Simulation summary

wurtzite MgTe, arsenic-on-magnesium substitution, substitution level 1/18 by EV93 → cell spin magnetic moment 0.993 Bohr magnetons, highest spin moment of any atom 0.338 Bohr magnetons
LiSr2AgO4 in P4/mmm, neutral Ag vacancy, 32-atom cell by r²SCAN → cell spin magnetic moment 3 Bohr magnetons, highest spin moment of any atom 0.635 Bohr magnetons
B2 NiMn by r2SCAN+rVV10 → cell spin magnetic moment 76.01 Bohr magnetons, highest spin moment of any atom 3.834 Bohr magnetons
K2MnCl4Br2 in I4/mmm, Re substituting for Mn, 1 in 4 by OFR2 → cell spin magnetic moment 12 Bohr magnetons, highest spin moment of any atom 2.943 Bohr magnetons
KCr3S5 in C2/m, monoclinic, neutral chromium monovacancy (site 4 of 4), supercell of 36 atoms by r2SCAN+rVV10 (remark: not the ground state) → cell spin magnetic moment 30 Bohr magnetons, highest spin moment of any atom 2.864 Bohr magnetons
Rb2CrH5 in P4/mmm, tetragonal, cadmium-on-chromium substitution, substitution level 1/4 by r²SCAN (remark: not the ground state) → cell spin magnetic moment 10 Bohr magnetons, highest spin moment of any atom 2.375 Bohr magnetons
Li2CeN2 in P-3m1, S substituting for N, 1 in 12 by HLE17 → cell spin magnetic moment 1 Bohr magnetons, highest spin moment of any atom 0.511 Bohr magnetons
K2CdPbO4 in P2/m, monoclinic, neutral potassium monovacancy (site 1 of 2), supercell of 32 atoms by AM05 → cell spin magnetic moment 0.999 Bohr magnetons, highest spin moment of any atom 0.123 Bohr magnetons
SrV3O7 in Pmmn, Bi substituting for V (9-fold site), 1 in 12 by EV93 → cell spin magnetic moment 10 Bohr magnetons, highest spin moment of any atom 0.997 Bohr magnetons
CaV2O6 in C2/m, monoclinic, titanium-on-vanadium substitution, substitution level 1/6 by WC → cell spin magnetic moment 1 Bohr magnetons, highest spin moment of any atom 0.470 Bohr magnetons
Sc4ZnN3 in P63/mmc, hexagonal, iron-on-zinc substitution, with 25% iron by HSE (remark: doubtful) → cell spin magnetic moment 2.043 Bohr magnetons
SrPdF6 in R-3, rhombohedral, neutral strontium interstitial, supercell of 32 atoms by r²SCAN → cell spin magnetic moment 2 Bohr magnetons, highest spin moment of any atom 1.476 Bohr magnetons
SrCuF4 in I4/mcm, tetragonal, neutral fluorine monovacancy, supercell of 24 atoms by HLE17 → cell spin magnetic moment 3 Bohr magnetons, highest spin moment of any atom 0.642 Bohr magnetons
Cd4Zn4S5Te3 in P3m1, trigonal, neutral zinc monovacancy (next to 3 S and 1 Te), supercell of 48 atoms by r²SCAN (remark: doubtful: the moment doesn't fit the electron count, so bands are partly filled on this k-mesh) → cell spin magnetic moment 1.111 Bohr magnetons, highest spin moment of any atom 0.162 Bohr magnetons
fergusonite LuTaO4 in C2/c, monoclinic, tellurium-on-lutetium substitution, substitution level 1/4 by r2SCAN+D3(BJ) → cell spin magnetic moment 1 Bohr magnetons, highest spin moment of any atom 0.207 Bohr magnetons
MnNiS4, As substituting for S (next to 1 Mn and 2 Ni) in a sheet, 1 in 24 by r2SCAN+rVV10 (remark: doubtful: the moment doesn't fit the electron count, so bands are partly filled on this k-mesh) → cell spin magnetic moment 17.22 Bohr magnetons, highest spin moment of any atom 3.090 Bohr magnetons